We ran DFT-PBEsol on a (11-20)-oriented film of TaB2 (tantalum diboride) (about 9 Å thick, with Mo for the outermost Ta) and found that its work function is 5.34 eV.
We ran DFT-PBE on the face-centered cubic platinum(111) surface (6.9 Å film) and found that its work function is 5.81 eV. In the lab, it shows a work function of 5.93 eV ((111) face, relative to total-emission value 5.32 eV, field emission).
We ran DFT (LDA) on the Y2BiO2(100) surface (I4/mmm) (3.9 Å film) and found that its work function is 4.92 eV.
When the (001) surface of IrO2 (P42/mnm) (4.8 Å film) is calculated with DFT (LDA), the work function is 4.61 eV.
We ran DFT-PBEsol on the CaSn(010) surface (Cmcm) (5.7 Å film) and found that its work function is 2.55 eV.
When the ordered CGe0.5Si2.5(010) surface (Cm) (3.5 Å film) is calculated with DFT-PBE, the work function is 4.77 eV.
We ran DFT-PBE on the W2Ga5(100) surface (P4/mbm) (13.6 Å film) and found that its work function is 4.57 eV.
We ran DFT-r2SCAN on the (100) surface of PdNiGeSi (Pmn21) (10.3 Å film) and found that its work function is 4.64 eV.
We ran DFT-PBE on the ordered Zr0.5Ti0.5Si(010) surface (Pmn21) (6.8 Å film) and found that its work function is 2.71 eV.
When the (0001) surface of ThCd3 (P63/mmc) (9.8 Å film) is calculated with optB86b-vdW, the work function is 3.72 eV.
We ran DFT (LDA) on the PdNiSi2(010) surface (P21/m) (6.8 Å film) and found that its work function is 4.88 eV.
When the ZrWN2(11-20) surface (P-6m2) (5.5 Å film) is calculated with DFT-r2SCAN, the work function is 3.10 eV.
When the La3Sc(100) surface (Imm2) (3.6 Å film) is calculated with optB88-vdW, the work function is 2.81 eV.
We ran DFT (LDA) on the (11-20) surface of Sc2Al (P63/mmc) (9.8 Å film) and found that its work function is 3.87 eV.
We ran DFT (LDA) on the (100) surface plane of RuB2 (ruthenium diboride) (Pmmn) (4.3 Å film) and found that its work function is 5.21 eV.
When a (11-20)-oriented film of NbN (niobium(III) nitride) (about 7 Å thick, with V for the outermost Nb) is calculated with DFT-PBEsol, the work function is 4.13 eV.